Calculated properties

With RPBE on rescaled r2SCAN geometries, we obtain for a freestanding 2.99 nm (10-10) film of trigonal Pt2Al3 (P-3m1, #164) (25 atomic layers, both faces Al-terminated, 300 K, current along [1-210]) (remark: not checked against measurements) a width-normalized ballistic conductance of 16.0 G₀/nm, an area-normalized ballistic conductance of 0.408 ×10¹⁵ S/m², a bulk-normalized ballistic conductance per area of 0.862 and a σ/σ_bulk in the constant relaxation time approximation with τ = τ_bulk of 0.781. Calculations on a freestanding 2.83 nm (001) film of tetragonal Os2Al3 (I4/mmm, #139) (20 atomic layers, both faces Al-terminated and cut 1.26 Å above the next Os layer, 300 K, current along [010]) with RPBE on rescaled r2SCAN geometries (remark: not checked against measurements) yield a Sharvin conductance per unit width with EF shifted by -0.2 eV of 27.3 G₀/nm, a Sharvin conductance per unit width with EF shifted by -0.1 eV of 22.3 G₀/nm, a Sharvin conductance per unit width with EF shifted by +0.1 eV of 17.1 G₀/nm and a Sharvin conductance per unit width with EF shifted by +0.2 eV of 15.2 G₀/nm. Calculations on a free-standing 2.2 nm thick (100) film of TaN (Fm-3m) (10 atomic layers, 300 K, current along [001]) with PBEsol on rescaled r2SCAN geometries (remark: not checked against measurements) yield a Sharvin conductance per unit width with EF shifted by -0.2 eV of 27.5 G₀/nm, a Sharvin conductance per unit width with EF shifted by -0.1 eV of 27.7 G₀/nm, a Sharvin conductance per unit width with EF shifted by +0.1 eV of 26.3 G₀/nm and a Sharvin conductance per unit width with EF shifted by +0.2 eV of 26.4 G₀/nm. Calculations on a freestanding 1.09 nm (112) film of tetragonal NbP (I41md, #109) (10 atomic layers, unlike faces with the top one Nb-terminated, with 3.4 N atoms/nm² adsorbed in an ordered layer on the top face, 300 K, current along [1-10]) with PBEsol + non-self-consistent spin-orbit coupling on rescaled r2SCAN geometries (remark: not checked against measurements; functionals differ widely on its moments) yield a Sharvin conductance per unit width with EF shifted by -0.2 eV of 1.61 G₀/nm, a Sharvin conductance per unit width with EF shifted by -0.1 eV of 1.92 G₀/nm, a Sharvin conductance per unit width with EF shifted by +0.1 eV of 3.07 G₀/nm and a Sharvin conductance per unit width with EF shifted by +0.2 eV of 2.99 G₀/nm. Calculations on a free-standing 0.44 nm thick (10-10) film of Pd2Al3 (P-3m1) (4 atomic layers, both faces Al-terminated, 300 K, current along [0001]) with PBEsol + non-self-consistent spin-orbit coupling on rescaled r2SCAN geometries (remark: not checked against measurements; very sensitive to the Fermi level) yield a Sharvin conductance per unit width with EF shifted by -0.2 eV of 1.04 G₀/nm, a Sharvin conductance per unit width with EF shifted by -0.1 eV of 0.762 G₀/nm, a Sharvin conductance per unit width with EF shifted by +0.1 eV of 1.75 G₀/nm and a Sharvin conductance per unit width with EF shifted by +0.2 eV of 1.87 G₀/nm. With RPBE on rescaled r2SCAN geometries, we obtain for a free-standing 0.66 nm thick (0001) film of TaSi2 (P6222) (3 atomic layers, 300 K, current along [10-10]) (remark: not checked against measurements) a width-normalized ballistic conductance of 6.49 G₀/nm, an area-normalized ballistic conductance of 0.760 ×10¹⁵ S/m², a bulk-normalized ballistic conductance per area of 2.15 and a σ/σ_bulk in the constant relaxation time approximation with τ = τ_bulk of 1.74. With r2SCAN, we obtain for a free-standing 0.23 nm thick (100) film of HfN (Fm-3m) (1 atomic layer, 300 K, current along [001]) (remark: not checked against measurements; magnetic here, unlike the bulk, perhaps spuriously; functionals differ widely on its moments; another spin state competes) a width-normalized ballistic conductance of 1.59 G₀/nm, an area-normalized ballistic conductance of 0.548 ×10¹⁵ S/m², a bulk-normalized ballistic conductance per area of 0.512, a σ/σ_bulk in the constant relaxation time approximation with τ = τ_bulk of 0.344 and a majority-spin fraction of the ballistic conductance of 71 %. With RPBE on rescaled r2SCAN geometries, we obtain for a freestanding 0.71 nm (111) film of cubic Au (Fm-3m, #225) (3 atomic layers, with 6.8 Cl atoms/nm² adsorbed in an ordered layer on the top face, 300 K, current along [10-1]) (remark: not checked against measurements; the adsorbed atoms are so close that they probably repel and overlap) a Sharvin conductance per unit width with EF shifted by -0.2 eV of 5.69 G₀/nm, a Sharvin conductance per unit width with EF shifted by -0.1 eV of 6.05 G₀/nm, a Sharvin conductance per unit width with EF shifted by +0.1 eV of 5.54 G₀/nm and a Sharvin conductance per unit width with EF shifted by +0.2 eV of 5.59 G₀/nm. With PBEsol + non-self-consistent spin-orbit coupling on rescaled r2SCAN geometries, we obtain for a freestanding 1.12 nm (110) film of cubic W (Im-3m, #229) (5 atomic layers, with 7 F atoms/nm² adsorbed in an ordered layer on the top face, 300 K, current along [1-1-1]) (remark: not checked against measurements) a Sharvin conductance per unit width with EF shifted by -0.2 eV of 12.6 G₀/nm, a Sharvin conductance per unit width with EF shifted by -0.1 eV of 12.7 G₀/nm, a Sharvin conductance per unit width with EF shifted by +0.1 eV of 13.4 G₀/nm and a Sharvin conductance per unit width with EF shifted by +0.2 eV of 14.7 G₀/nm. With r2SCAN, we obtain for a freestanding 0.8 nm (100) film of tetragonal CuAl2 (I4/mcm, #140) (8 atomic layers, both faces Al-terminated and cut 1.09 Å above the next Al layer, with 3.5 Cl atoms/nm² adsorbed in an ordered layer on the top face, 300 K, current along [010]) (remark: not checked against measurements) a Sharvin conductance per unit width with EF shifted by -0.2 eV of 6.86 G₀/nm, a Sharvin conductance per unit width with EF shifted by -0.1 eV of 7.24 G₀/nm, a Sharvin conductance per unit width with EF shifted by +0.1 eV of 7.78 G₀/nm and a Sharvin conductance per unit width with EF shifted by +0.2 eV of 7.43 G₀/nm. With RPBE on rescaled r2SCAN geometries, we obtain for a freestanding 1.78 nm (10-10) film of trigonal Ta2N (P-3m1, #164) (20 atomic layers, both faces Ta-terminated and cut 0.89 Å above the next Ta layer, 300 K, current along [1-210]) (remark: not checked against measurements; functionals differ widely on its moments) a Sharvin conductance per unit width with EF shifted by -0.2 eV of 12.1 G₀/nm, a Sharvin conductance per unit width with EF shifted by -0.1 eV of 12.3 G₀/nm, a Sharvin conductance per unit width with EF shifted by +0.1 eV of 12.7 G₀/nm and a Sharvin conductance per unit width with EF shifted by +0.2 eV of 13.1 G₀/nm. Calculations on a free-standing 0.94 nm thick (112) film of Al3Hf (I4/mmm) (D022 structure, 4 atomic layers, 300 K, current along [1-10]) with PBEsol + non-self-consistent spin-orbit coupling on rescaled r2SCAN geometries (remark: not checked against measurements) yield a width-normalized ballistic conductance of 4.20 G₀/nm, an area-normalized ballistic conductance of 0.347 ×10¹⁵ S/m², a bulk-normalized ballistic conductance per area of 0.760 and a σ/σ_bulk in the constant relaxation time approximation with τ = τ_bulk of 0.370.